According to HSE06 (partly with r²SCAN force constants) + T-matrix and Boltzmann transport, Pb on Zn's site in ZnInGaO4 (R3m) (ordered model, charge +2, no free-carrier scattering, 1e20 defects/cm³, averaged over directions) (remark: the same calculation in r2SCAN missed its lab check on dopants that give free carriers; the real, disordered material conducts heat much less well) has a lattice thermal conductivity at 300 K (with only the defect's mass change) of 18.2 W/(m K). According to PBEsol (partly with r²SCAN force constants) + T-matrix and Boltzmann transport, a cadmium-for-silicon substitution in beta-silicon nitride (P6_3/m) (defects of charge -2 at 1 × 10²⁰ cm⁻³, no scattering by free electrons or holes) (remark: the same calculation in r2SCAN missed its lab check on dopants that give free carriers; the defect's scattering is probably a little low; this method makes the pure crystal's conductivity far too high) has a lattice thermal conductivity at 300 K (perpendicular to c) of 35.5 W/(m K) and a lattice thermal conductivity at 300 K (along c) of 65.2 W/(m K). According to HSE06 (partly with r²SCAN force constants) + T-matrix and Boltzmann transport, a nitrogen-for-oxygen substitution in baddeleyite (zirconium dioxide) (O_3c site, defect charge -1, N_def = 1×10²⁰ cm⁻³, scattering by carriers omitted, axis convention a < b < c) (remark: the same calculation in r2SCAN missed its lab check on dopants that give free carriers; the defect's scattering is probably a little low; the host's anharmonic force constants fit less well than usual) has a lattice thermal conductivity at 300 K (along b) of 11.5 W/(m K). At the HSE06 (partly with r²SCAN force constants) + T-matrix and Boltzmann transport level, a calcium-for-indium substitution in bixbyite indium(III) oxide (In site with C2 symmetry, charge state +1, free-carrier scattering neglected, defect concentration 1 × 10²⁰ cm⁻³) (remark: the same calculation in r2SCAN missed its lab check on dopants that give free carriers; the defect's scattering is probably a little low) shows a lattice thermal conductivity at 300 K (free paths limited by boundaries to 20 nm) of 3.39 W/(m K), a lattice thermal conductivity at 300 K (free paths limited by boundaries to 100 nm) of 5.40 W/(m K) and a lattice thermal conductivity at 300 K (free paths limited by boundaries to 1000 nm) of 8.85 W/(m K). According to r²SCAN + T-matrix and Boltzmann transport, a hydrogen-for-phosphorus substitution in cubic boron phosphide (defect charge -1, spin moment 1 μ_B, off-site H configuration, scattering by free carriers excluded) (remark: this method missed its lab check on dopants that give free carriers; leaves out scattering by the defect's spin or reorientation; rough, as it's largely extrapolated to long waves) has a lattice thermal conductivity at 300 K (1e21 defects/cm³) of 51.1 W/(m K). At the PBEsol (partly with r²SCAN force constants) + T-matrix and Boltzmann transport level, a titanium-for-aluminum substitution in aluminum antimonide (F-43m) (defect charge -1, spin moment 2 μ_B, phonon-electron scattering not included) (remark: the same calculation in r2SCAN missed its lab check on dopants that give free carriers; the defect's scattering is probably a little low; leaves out scattering by the defect's spin or reorientation) shows a lattice thermal conductivity at 300 K (1e17 defects/cm³) of 40.7 W/(m K), a lattice thermal conductivity at 300 K (1e18 defects/cm³) of 40.1 W/(m K), a lattice thermal conductivity at 300 K (1e19 defects/cm³) of 35.5 W/(m K), a lattice thermal conductivity at 300 K (1e20 defects/cm³) of 21.8 W/(m K) and a lattice thermal conductivity at 300 K (1e21 defects/cm³) of 9.13 W/(m K). According to HSE06 (partly with r²SCAN force constants) + T-matrix and Boltzmann transport, Al on Sn's site in rutile SnO2 (P42/mnm) (neutral, 1 unpaired electron, 1e20 defects/cm³) (remark: the same calculation in r2SCAN missed its lab check; leaves out scattering by the defect's spin or reorientation) has a lattice thermal conductivity at 300 K (perpendicular to c) of 28.4 W/(m K) and a lattice thermal conductivity at 300 K (along c) of 42.7 W/(m K). According to PBEsol (partly with r²SCAN force constants) + T-matrix and Boltzmann transport, the sodium interstitial in cubic indium phosphide (F-43m) (defects of charge +1 at 1 × 10²⁰ cm⁻³, no scattering by free electrons or holes) (remark: the same calculation in r2SCAN missed its lab check on dopants that give free carriers; the defect's scattering is probably a little low) has a lattice thermal conductivity at 300 K (with only the defect's force-constant change, as if it had no mass) of 30.2 W/(m K). At the r²SCAN + T-matrix and Boltzmann transport level, Ga on C's site in 3C-SiC (F-43m) (charge +1, 2 unpaired electrons, no free-carrier scattering, 1e20 defects/cm³) (remark: this method missed its lab check on dopants that give free carriers; the defect's scattering is probably a little low; leaves out scattering by the defect's spin or reorientation; may not be converged in the phonon mesh; rough, as its electronic state depends on the k-points) shows a lattice thermal conductivity at 300 K (with only the defect's force-constant change) of 185 W/(m K). At the PBEsol (partly with r²SCAN force constants) + T-matrix and Boltzmann transport level, substitutional bromine in diamond cubic silicon (q = +2, 1 unpaired spin, defect density 1e20 cm⁻³, without phonon-carrier scattering) (remark: the same calculation in r2SCAN missed its lab check on dopants that give free carriers; leaves out scattering by the defect's spin or reorientation; from a small supercell, whose images affect the defect strongly) shows a lattice thermal conductivity at 300 K (with only the defect's mass change) of 82.3 W/(m K) and a lattice thermal conductivity at 300 K (with only the defect's force-constant change) of 61.9 W/(m K). At the HSE06 (partly with r²SCAN force constants) + T-matrix and Boltzmann transport level, a potassium-for-gallium substitution in monoclinic gallium(III) oxide (defect of charge -2 on the octahedral gallium site, ignoring scattering by free electrons and holes, mean over crystal directions) (remark: the same calculation in r2SCAN missed its lab check on dopants that give free carriers; the defect's scattering is probably a little low) shows a lattice thermal conductivity at 300 K (1e17 defects/cm³) of 16.2 W/(m K), a lattice thermal conductivity at 300 K (1e18 defects/cm³) of 16.2 W/(m K), a lattice thermal conductivity at 300 K (1e19 defects/cm³) of 15.8 W/(m K), a lattice thermal conductivity at 300 K (1e20 defects/cm³) of 13.1 W/(m K) and a lattice thermal conductivity at 300 K (1e21 defects/cm³) of 7.28 W/(m K). At the HSE06 (partly with r²SCAN force constants) + T-matrix and Boltzmann transport level, interstitial B in zinc-blende InAs (F-43m) (charge +1, no free-carrier scattering, 1e20 defects/cm³) (remark: the same calculation in r2SCAN missed its lab check on dopants that give free carriers; the defect's scattering is probably a little low; from a small supercell, whose images affect the defect strongly) shows a lattice thermal conductivity at 300 K (with only the defect's force-constant change, as if it had no mass) of 11.8 W/(m K). According to PBEsol (partly with r²SCAN force constants) + T-matrix and Boltzmann transport, a boron-for-oxygen substitution in magnesium oxide (Fm-3m) (1×10^20 uncharged defects per cm³, each with 3 unpaired electrons) (remark: the same calculation in r2SCAN missed its lab check; leaves out scattering by the defect's spin or reorientation) has a lattice thermal conductivity at 300 K (with only the defect's mass change) of 53.8 W/(m K) and a lattice thermal conductivity at 300 K (with only the defect's force-constant change) of 45.8 W/(m K). According to HSE06 (partly with r²SCAN force constants) + T-matrix and Boltzmann transport, the lithium interstitial in carbon (Fd-3m) (uncharged, spin moment 1 μ_B per defect, 1e20 defects per cm³) (remark: the same calculation in r2SCAN missed its lab check; leaves out scattering by the defect's spin or reorientation; from a small supercell, whose images affect the defect strongly) has a lattice thermal conductivity at 300 K (free paths limited by boundaries to 20 nm) of 66.4 W/(m K), a lattice thermal conductivity at 300 K (free paths limited by boundaries to 100 nm) of 196 W/(m K) and a lattice thermal conductivity at 300 K (free paths limited by boundaries to 1000 nm) of 497 W/(m K). According to r²SCAN + T-matrix and Boltzmann transport, a silicon-for-indium substitution in wurtzite indium nitride (defects of charge +1 at 1×10²⁰ cm⁻³, no scattering by free electrons or holes, mean over crystal directions) (remark: this method missed its lab check on dopants that give free carriers; the defect's scattering is probably a little low) has a lattice thermal conductivity at 300 K (free paths limited by boundaries to 20 nm) of 9.45 W/(m K), a lattice thermal conductivity at 300 K (free paths limited by boundaries to 100 nm) of 20.0 W/(m K) and a lattice thermal conductivity at 300 K (free paths limited by boundaries to 1000 nm) of 37.8 W/(m K). According to PBEsol (partly with r²SCAN force constants) + T-matrix and Boltzmann transport, the boron interstitial in wurtzite gallium nitride (P6_3mc) (defects of charge +1 at 1×10²⁰ cm⁻³, no scattering by free electrons or holes, mean over crystal directions) (remark: the same calculation in r2SCAN missed its lab check on dopants that give free carriers; the defect's scattering is probably a little low) has a lattice thermal conductivity at 300 K (free paths limited by boundaries to 20 nm) of 15.3 W/(m K), a lattice thermal conductivity at 300 K (free paths limited by boundaries to 100 nm) of 32.7 W/(m K) and a lattice thermal conductivity at 300 K (free paths limited by boundaries to 1000 nm) of 61.4 W/(m K). According to HSE06 (partly with r²SCAN force constants) + T-matrix and Boltzmann transport, an arsenic-for-aluminum substitution in wurtzite aluminum nitride (P6_3mc) (charge state -1, 1 unpaired electron, free-carrier scattering neglected, defect concentration 1×10²⁰ cm⁻³, directionally averaged) (remark: the same calculation in r2SCAN missed its lab check on dopants that give free carriers; the defect's scattering is probably a little low; leaves out scattering by the defect's spin or reorientation; from a small supercell, whose images affect the defect strongly) has a lattice thermal conductivity at 300 K (free paths limited by boundaries to 20 nm) of 25.6 W/(m K), a lattice thermal conductivity at 300 K (free paths limited by boundaries to 100 nm) of 46.3 W/(m K) and a lattice thermal conductivity at 300 K (free paths limited by boundaries to 1000 nm) of 65.5 W/(m K). At the HSE06 (partly with r²SCAN force constants) + T-matrix and Boltzmann transport level, interstitial Fe in cubic BAs (F-43m) (charge +1, 3 unpaired electrons, no free-carrier scattering, 1e20 defects/cm³) (remark: the same calculation in r2SCAN missed its lab check on dopants that give free carriers; leaves out scattering by the defect's spin or reorientation; rough, as its electronic state depends on the k-points) shows a lattice thermal conductivity at 300 K (with only the defect's force-constant change, as if it had no mass) of 153 W/(m K). At the HSE06 (partly with r²SCAN force constants) + T-matrix and Boltzmann transport level, B on Se's site in zinc-blende ZnSe (F-43m) (charge -1, 2 unpaired electrons, no free-carrier scattering) (remark: the same calculation in r2SCAN missed its lab check on dopants that give free carriers; the defect's scattering is probably a little low; leaves out scattering by the defect's spin or reorientation; from a small supercell, whose images affect the defect strongly) shows a lattice thermal conductivity at 300 K (1e17 defects/cm³) of 17.5 W/(m K), a lattice thermal conductivity at 300 K (1e18 defects/cm³) of 17.5 W/(m K), a lattice thermal conductivity at 300 K (1e19 defects/cm³) of 16.9 W/(m K), a lattice thermal conductivity at 300 K (1e20 defects/cm³) of 13.4 W/(m K) and a lattice thermal conductivity at 300 K (1e21 defects/cm³) of 6.87 W/(m K).